Calculated properties

AgLi3 (Fm-3m), (001) plane strained biaxially by +2.4%
functional: GGA-PBEsol
remark: without LO-TO splitting
top zone-centre optical mode: 370 cm⁻¹

MgLi2 (Fd-3m), +2% biaxial strain in the (001) plane
functional: GGA-PBEsol
remark: without LO-TO splitting
top zone-centre optical mode: 484 cm⁻¹

CsCl-type AlRu, (001) plane strained biaxially by +1.5%
functional: CHGNet 0.3.0 (machine-learned potential)
remark: without LO-TO splitting
top zone-centre optical mode: 168 cm⁻¹

In2N5Sc3 (C2/m), uniaxial [001] strain of -0.5%
functional: GGA-PBEsol
remark: doubtful: the differences between the cells may be largely numerical noise or rounding
hole effective mass (harmonic mean over directions): 0.523 m_0